Formula; Symmetry; Theory; Result
Ba3SrRh2O9; P-3m1; PET-OMat-S (machine-learned potential); wavenumber of the lowest-lying optical phonon at the Brillouin zone centre (negative if imaginary) -117.8 cm-1
Ba3AsClBr2; P4/mmm; WC; calculated E_gap 0.86 eV
PdCu2Al; P4/mmm; GGA-PBEsol; "elastic constant C13 135.0 GPa; elastic constant C33 210.7 GPa; elastic constant C44 83.94 GPa; Poisson's ratio (Voigt–Reuss–Hill average) 0.343"
Ba2ScVO6; Fm-3m; PBE+U; calculated band gap on the k-point mesh, which may exceed the true gap (0 if below 0.1 eV) 1.52 eV